Calculated properties

Compound & Case & Theory & Remark & Result \\
\hline
amorphous InGaZnO4 of low density (4.75 g/cm³) & O atom (bonded to 2 In and 1 Ga at 1.85 to 2.12 Å), defect-free, quenched sample 3 & LAK on r²SCAN geometries & such values missed their lab check; a learned potential made the glass & quadrupole coupling C_Q of ¹⁷O 4.44 MHz \\
amorphous Ga2O3 & O atom (bonded to 3 Ga; 3.43 Å from the defect) at an O vacancy (charge 0; the missing O was bonded to 2 Ga; nearest metals Ga at 1.3 Å, Ga at 1.6 Å, Ga at 3.0 Å, Ga at 3.5 Å and Ga at 3.7 Å) & r2SCAN meta-GGA & such values missed their lab check; a learned potential made the glass; includes a lasting rearrangement of the glass; the sign means little, as η is near 1 & quadrupole coupling C_Q of ¹⁷O -4.55 MHz; field-gradient asymmetry η 0.98 \\